gas-phase reaction Si2Cl6 + H2O → SiCl3(OH) + SiHCl3 | transition-state theory on PBE0-D3(BJ) (remark: not checked against measurements; the barrier from the reactants' complex may be much higher) | log10 k$_{eff}$ (s⁻¹) per molecule at 100 Pa co-reactant pressure and 200 °C: -12.8 | log10 k$_{eff}$ (s⁻¹) per molecule at 100 Pa co-reactant pressure and 300 °C: -10.1 | log10 k$_{eff}$ (s⁻¹) per molecule at 100 Pa co-reactant pressure and 400 °C: -8.1
zinc-blende CdS (space group F-43m), interstitial As | DD-RSH-CAM (remark: the guest may have taken a host atom's site) | nearest-neighbor As-S distance (charge state +3): 2.26 Å | nearest-neighbor As-S distance (charge state -1): 2.22 Å
γ-InSe, Sn-for-Se substitution (SnSe), on the 3a site with 3 In neighbours at a mean 2.65 Å | HSE | nearest-neighbor Sn-In distance (charge state 0): 2.73 Å | displacement of Sn from the lattice site in charge state 0: 0.08 Å | nearest-neighbor Sn-In distance (charge state -1): 2.75 Å | displacement of Sn from the lattice site in charge state -1: 0.42 Å | nearest-neighbor Sn-In distance (charge state -2): 2.77 Å | displacement of Sn from the lattice site in charge state -2: 0.66 Å
gas-phase reaction of MoF$_{6}$ with CH$_{3}$CH(CH$_{3}$)OH to form Mo(CH$_{3}$CH(CH$_{3}$)O)F$_{5}$ by proton transfer and HF elimination | ωB97X-D3(BJ) | Mo-O bond length in the first product (bond formed by the reaction): 1.78 Å | first-product Mayer bond order for the newly created Mo–O bond: 1.19 | q_Mo (Hirshfeld, product 1): 1.08 e | new H–F bond length in the second product: 0.93 Å | Mayer bond order between the newly bonded H and F atoms in the second product: 0.97
the C54 TiSi2(001) / 7.7 O atoms per nm² / bcc Mo(110) junction, listed from the bottom up, matched at 4:11 surface cells, strained by up to 2%, each crystal's close-packed rows turned from the last one's by 13°, with a the shortest axis and c the longest | r²SCAN (remark: this method missed its lab check; an idealized interface; the parted faces rebuild; a lower structure may exist) | smallest work of separation among the possible fracture planes: 1.81 J/m²
4H-SiC (space group P6₃mc) in which Al replaces 6.25% of the Si atoms (3.0×10²¹ cm⁻³), periodic array of neutral dopants, site beside 4 C (hexagonal), at the undoped r2SCAN lattice, site symmetry 3m | r²SCAN (remark: not checked against measurements; another form is close in energy, and other methods may prefer it) | relative change in lattice parameter c on relaxing the cell: 0.496 % | lattice strain ε$_{⊥c}$ for an unconstrained cell: 0.271 % | linear lattice dilation per unit dopant density: 1.14 Å^3 | calculated bandgap shift caused solely by the dopants' lattice strain: -0.011 eV
5-atom copper cluster supported on monolayer SnS$_{2}$ in the 1T phase, lowest form found, unreacted with the surface | rev-vdW-DF2 (remark: the same calculation in r2SCAN+rVV10 missed its lab check; a much lower form may have been missed; rests on an intact structure that is metastable against reacting with the surface) | fragmentation energy into adsorbed clusters of 3 and 2 atoms: 0.54 eV
breakdown of CoH(PF$_{3}$)$_{4}$ already adsorbed on Al/Co-terminated CoAl(110) into CoH(PF$_{3}$)$_{3}$* and PF$_{3}$* | harmonic transition-state theory on RPBE//rev-vdW-DF2 (remark: only an estimate, as no saddle converged; a reactant or product has no intact minimum; further bonds break past the saddle) | log10 of the reaction probability per incident gas molecule at 300 °C: -25.1
amorphous InGaZnO4, In atom (bonded to 5 O; to 6 O without the defect; 2.27 Å from the defect) at an O vacancy (charge 0; the missing O was bonded to 3 In and 1 Ga; nearest metals In at 1.7 Å, In at 2.2 Å, Ga at 2.2 Å, In at 2.3 Å and Ga at 3.5 Å) | r²SCAN (remark: not checked against measurements; a learned potential made the glass; it may ionize in a larger cell; with the core hole its sign may differ) | initial-state In 1s core-level binding energy shift relative to the In average in the defect-free film: 0.03 eV | initial-state chemical shift of the In 1s XPS binding energy from the same atom's defect-free value: 0.29 eV
F on O's site in amorphous In-Zn oxide (In:Zn = 2:1), at an O site originally bonded to In at 2.05 Å, In at 2.10 Å, In at 2.20 Å, In at 2.34 Å | HSE (remark: a learned potential made the glass; not checked against measurements; one site in one model) | ΔE for filling V_O with ½F$_{2}$ (q = 0 → +1, E$_{F}$ = E$_{CBM}$, negative if favorable): -5.10 eV | ΔE for filling V_O with ½F$_{2}$ (q = +2 → +1, E$_{F}$ = E$_{CBM}$, negative if favorable): -3.42 eV
the gas-phase dissociation Et2S2 → CH3CH2SSCH2CH2 + H, parent molecule: diethyl disulfide | r2SCAN-D4//ωB97X-D3(BJ) (remark: not checked against measurements) | D_0: 4.01 eV
substrate-free HfO$_{2}$ film 6 cation layers thick, cut parallel to the (001) plane of the tetragonal P42/nmc crystal, indexed on a 3.6 × 3.6 × 5.2 Å cell, with 1 H2O taken up on each face per 25 Å² cell | HSE06 on r2SCAN+rVV10 geometries (remark: not checked against measurements; the film left that phase as it relaxed, and what it became depends on the search) | slab energy in excess of the bulk crystal and free H$_{2}$O at 0 K, divided by the total area of both surfaces: 0.103 J/m² | E$_{rel}$ w.r.t. monoclinic P21/c bulk and H$_{2}$O(g) at 0 K: 182.1 meV per cation
gas-phase reaction ZrF4(C2H4) → ZrF4 + C2H4 | PBE0-D3(BJ) (remark: not checked against measurements) | enthalpy of bond dissociation at 298 K: 28.1 kJ mol⁻¹ | ΔS of reaction at T = 298 K and p = 1 bar: 117 J/(mol K)
dissociation of an isolated SiFBrI$_{2}$ molecule into SiFBrI and I⁻ upon capture of a free electron | CCSD(T)//ωB97X-D3(BJ) (remark: not checked against measurements) | thermochemical threshold E$_{th}$(0 K): 0.07 eV
Ru (space group P6$_{3}$/mmc, No. 194), adsorbed N* on the (0001) facet, unreconstructed, with the B step (close-packed, with a triangular microfacet), on the vicinal (01-19) surface with terraces 10.5 Å wide on average, between A and B steps in turn, one N per 8.1 Å of step, with N at the step, in an hcp hollow, bonded to 2 Ru of the terrace and 1 Ru of the step's foot | r2SCAN+rVV10 on rescaled PBEsol geometries (remark: not checked against measurements) | energy relative to the most stable terrace site: 0.49 eV
Si(001)-(2×1):H at an in-plane strain of +1.5%, reaction BH3(g) + H* → BH2* + H2(g) (exchange with a surface group; the two bonds swap partners) at a surface Si atom, 2.44 nm² cell | r2SCAN+rVV10 (remark: not checked against measurements) | reactant adsorption energy (negative if bound): -0.87 eV | reaction energy from separated reactants to separated products: -0.09 eV | reaction energy ΔE, separated reactants → adsorbed products (before desorption): -0.10 eV | product desorption energy: 0.00 eV
In$_{2}$O$_{3}$ with an amorphous structure, O atom (bonded to 4 In at 2.14 to 2.24 Å), defect-free, quenched sample 3 | r2SCAN with semicore states (remark: such values missed their lab check; a learned potential made the glass) | ¹⁷O quadrupole coupling C_Q (eQV_zz/h): -1.67 MHz
gaseous tBu, name: tert-butyl radical | PBE0-D3(BJ)//ωB97X-D3(BJ) | IP_ad: 6.75 eV
ordered Hf$_{0.5}$Zr$_{0.5}$O$_{2}$ (space group Pc, No. 7), Al-F pair (AlHf–FO), an ordered alloy, in its lowest form at each charge | DD-r2SCAN (remark: not checked against measurements) | lowest principal value of the defect elastic dipole, q = -2, Fermi energy at the valence-band maximum (expansion positive): 0.4 eV | intermediate principal value of the elastic dipole tensor (positive = expansive) for charge state -2, Fermi level at the VBM: 4.0 eV | largest principal value of the elastic dipole tensor in charge state -2 with the Fermi level at the VBM (positive for lattice expansion): 10.2 eV
wurtzite ZnO alloyed with Na and Y at 8.33% and 8.33% of the cation sites, respectively, stress-free, one quasi-random Zn40Na4Y4O48 cell | r²SCAN (remark: the same calculation in r2SCAN+rVV10 missed its lab check) | high-frequency relative permittivity ε$_{∞}$ perpendicular to c: 4.09 | ε$_{∞}$ parallel to c: 4.12
β-Si3N4(0001) with 6.0 NH2 and 6.0 NH per nm², surface N atom (bonded to 2 H, and to F of the adsorbate; donating an H bond to F, donating an H bond to N; 1.6 Å above the adsorbate-free surface's top heavy atom) beside reacted F2 (split into FH2N (with NH2 from the slab, with no bond to the surface) and F (on Si)), coverage 0.67 per nm² | r2SCAN on r2SCAN+rVV10 geometries (remark: other products may be lower) | ground-state Bader charge of N: -0.49 e
the gas-phase dissociative electron attachment e⁻ + BCl(OMe) → BCl + OCH3⁻ | CCSD(T)//ωB97X-D3(BJ) (remark: not checked against measurements) | thermochemical threshold E$_{th}$(0 K): 2.48 eV
amorphous In-Zn-O with In:Zn = 1:1, O atom (bonded to 2 In and 1 Zn; 3.25 Å from the defect) at an O vacancy (charge 0; the missing O was bonded to 2 In and 1 Zn; nearest metals In at 1.7 Å, Zn at 2.0 Å, In at 2.2 Å, In at 3.1 Å and Zn at 3.8 Å) | LAK on r2SCAN geometries (remark: such values missed their lab check; a learned potential made the glass) | ¹⁷O quadrupole coupling C_Q (eQV_zz/h): 2.42 MHz
WOCl4 adsorbed on fluorinated α-Al2O3(0001), with 15.3 bridging F per nm², coverage 0.73 per nm², intact | rev-vdW-DF2//r2SCAN+rVV10 (remark: not checked against measurements) | E$_{slab}$+ads − E$_{slab}$ − E$_{ads}$,free: -0.39 eV
gaseous AlH2(EtCp), 10 Pa in 100 Pa of N2 | unimolecular rate theory on ωB97M-V//PBE0-D3(BJ) (remark: this method missed its lab check on main-group rates) | decadic logarithm of the maximum total rate coefficient for single-step unimolecular decomposition in s⁻¹ at 100 °C: -16.4 | decadic logarithm of the maximum total rate coefficient for single-step unimolecular decomposition in s⁻¹ at 200 °C: -10.1 | decadic logarithm of the maximum total rate coefficient for single-step unimolecular decomposition in s⁻¹ at 300 °C: -6.0 | decadic logarithm of the maximum total rate coefficient for single-step unimolecular decomposition in s⁻¹ at 400 °C: -3.1 | temperature where the upper bound to the summed rate of one-step unimolecular decomposition pathways equals 0.01 s⁻¹: 450 °C
bare copper(111), 1-hexyne adsorbed, 0.88 nm² cell | transition-state theory on rev-vdW-DF2//r2SCAN+rVV10 (remark: this method missed its lab check on desorption) | k$_{B}$ T² d ln k$_{des}$/dT for molecular desorption at 250 °C: 1.51 eV | log10 k$_{des}$ (k$_{des}$ in s⁻¹) for desorption of the intact molecule at 150 °C: 0.9 | log10 k$_{des}$ (k$_{des}$ in s⁻¹) for desorption of the intact molecule at 250 °C: 4.4 | log10 k$_{des}$ (k$_{des}$ in s⁻¹) for desorption of the intact molecule at 350 °C: 6.7 | log10 k$_{des}$ (k$_{des}$ in s⁻¹) for desorption of the intact molecule at 450 °C: 8.4
the gas-phase dissociative ionization e⁻ + ZrMeF3 → ZrF3 + CH3⁺ + 2 e⁻ | PBE0-D3(BJ)//ωB97X-D3(BJ) (remark: not checked against measurements) | thermochemical threshold E$_{th}$(0 K): 13.08 eV
amorphous SiO$_{2}$ with 4.1 OH/nm², reaction Mo(MeCp)(CO)2(NO) → Mo(MeCp)(CO)(NO)* + CO (Mo(MeCp)(CO)2(NO) = dicarbonyl(methylcyclopentadienyl)(nitrosyl)molybdenum), 1.45 nm² cell, gas at 10 Pa | transition-state theory on r2SCAN+rVV10 (remark: this method missed its lab check on sticking probabilities; a lower path may exist; one patch of a glass that a learned potential made; the slab has a lower form; with estimated vibrations) | log10 of the pre-exponential factor for the reaction from the adsorbed state in s⁻¹ at 250 °C: 13.3 | log10 of the surface reaction rate constant relative to the adsorbed state, k in s⁻¹, T = 250 °C: -5.2
isolated neutral Al–Ta diatomic system, lowest electronic state found, relative to the separate atoms | scalar-relativistic MP2 (remark: not checked against measurements; lacks spin-orbit coupling, which matters here; less sure, as one determinant describes the pair poorly) | E$_{int}$ at R = 2 Å: 0.499 eV
the aqueous conversion of [Cu(C2O4)(H2O)4] (octahedral, doublet, ligand bound by 2 carboxyl O) to [Cu(C2O4)(H2O)3] (square pyramidal, doublet, ligand bound by 2 carboxyl O), balanced by liquid water; ligand, in any protonation state: oxalate | r2SCAN-D4/SMD//B3LYP-D4 with no outer waters (remark: not checked against measurements) | standard Gibbs free energy change at 25 °C: -4.5 kJ mol⁻¹
aqueous cleavage of the Si-N bond of Si(OPO(OH)2)(OH)2-NHSiH3 (a cluster model of nitride in phosphoric acid) by HF with H3O⁺, 3 further explicit waters, etchant at 1 mol/L, its parts already together, associative path | ωB97M-V/C-PCM//B3LYP-D4 (remark: this method missed its lab check) | reactant-complex free energy at 25 °C, referenced to the free reactants: 3.4 kJ mol⁻¹ | Gibbs free energy of the first transition state (Si-F bond formation and H transfer) relative to the separated reactants at 25 °C: 0.9 kJ mol⁻¹ | ΔG(INT) vs. separated reactants (adduct, 25 °C): -45.6 kJ mol⁻¹ | ΔG(isolated reactants → transition state 2) for cleavage of the Si–N bond at 25 °C: -27.9 kJ mol⁻¹ | ΔG(separated reactants → product complex) at 25 °C: -99.9 kJ mol⁻¹
CH$_{3}$C(CH)N surface species on a CoSi$_{2}$(111) slab with silicon termination | rev-vdW-DF2 | shortest adsorbate-to-substrate C–Si bond distance: 1.84 Å | shortest adsorbate-to-substrate C–Co bond distance: 2.35 Å | shortest adsorbate-to-substrate N–Si bond distance: 1.76 Å | shortest adsorbate-to-substrate N–Co bond distance: 1.97 Å | maximum C-H bond length within the adsorbate: 1.11 Å | longest C-C bond length in the adsorbate: 1.50 Å